Simulation summary

[G0W0@r2SCAN, before the exciton] orthorhombic BeScAlTiO6 [Pna2_1]: theoretical G0W0 band gap without excitonic effects = 6.02 eV
[DFT-r2SCAN] cubic Pb3WN4 [I-43m]: average volume per atom = 17.5 Å³/atom
[DFT-r2SCAN] tetragonal Rb2GaAlSn4 (001) surface [I-42d]: E_vac − E_F = 2.45 eV
[DFT-r2SCAN] Pb4MgSeS4 [C2/m]: optical permittivity ε_opt = 11.50
[r2SCAN+DMFT at 600 K with a fixed double counting] tetragonal V5WSi2 [P-4m2], double counting: fixed, kelvin: 600: spectral weight on magnetic ions normalised to the total at the poorer edge of the DMFT energy gap, assigned 0 if there is no gap or a broad band sets it = 0.00 %
[Boltzmann equation in r2SCAN] BeTe [P63mc], temperature: 300: mean phonon thermal conductivity at 300 K calculated with the r2SCAN functional = 54.3 W m-1 K-1, κ_lat along the lowest-conductivity axis (T = 300 K, BTE, r²SCAN) = 44.94 W m-1 K-1, anisotropy factor κ_lat(max)/κ_lat(min) at T = 300 K from the BTE with the r2SCAN meta-GGA = 1.31, mean fractional phonon linewidth at T = 300 K from r²SCAN Boltzmann transport calculations = 0.23 %, coherence fraction κ_C/(κ_P + κ_C) at 300 K from r2SCAN BTE calculations = 0.13 %
[TASK] rhombohedral ErIrH6 [R-3m] (remark: 4f levels left out): theoretical smallest vertical gap minus fundamental gap at the TASK level = 1.00 eV
[DFT-r2SCAN] monoclinic BAs3O6 [P2_1]: bulk modulus B_0 = 11 GPa
[r2SCAN+rVV10] triclinic CsMoOBr3F2 (001) surface [P-1]: valence band maximum below the vacuum level = 7.37 eV
[DFT-r2SCAN] rhombohedral MgV2B6 [R-3m], spin-orbit: if heavy: ρ_ph(300 K) along the best-conducting direction (r2SCAN, SOC-corrected where applicable) = 13.82 μΩ·cm, r2SCAN electrical resistivity anisotropy ratio (max/min, including any SOC correction) = 1.09, phonon contribution to the electrical resistivity at 77 K (Ziman formula) = 0.52 μΩ·cm, temperature coefficient of the phonon-limited resistivity at 300 K (r2SCAN, with any spin-orbit correction) = 0.518 % per K, Drude relaxation time at 300 K (r2SCAN, with any spin-orbit correction) = 46.0 fs, ħω_p (r2SCAN, incl. any SOC correction) = 2.70 eV
[DFT-r2SCAN] monoclinic PON (phosphorus oxynitride) [Cc]: calculated density = 2.69 g/cm³, decomposition energy ΔE_d (compound minus competing phases) = -53 meV/atom, cohesive energy E_c = 4.95 eV/atom
[r2SCAN+DMFT at 600 K with no U on the anions and a fixed double counting] 9R-barium ruthenate, double counting: fixed, bands: r2scan, kelvin: 600 (remark: with mostly assumed scattering): paramagnetic-state electron thermal conductivity at 600 K from dynamical mean-field theory = 6.2 W m-1 K-1